DFT results

PBEsol run on ordered Mo0.5W0.5Ge2 (Cmmm), at p = 3 GPa (remark: without LO-TO splitting) finished: highest-frequency Γ mode without LO–TO splitting = 277 cm-1
CHGNet 0.3.0 (machine-learned potential) run on KSmSe2 (R-3m) (remark: without LO-TO splitting) finished: highest-frequency Γ mode without LO–TO splitting = 122 cm-1
r²SCAN run on CdSnBr6 (R-3) (remark: without LO-TO splitting) finished: highest-frequency Γ mode without LO–TO splitting = 193 cm-1
r²SCAN run on L21 TiFe2Ga (remark: doubtful; without LO-TO splitting) finished: highest-frequency Γ mode without LO–TO splitting = 279 cm-1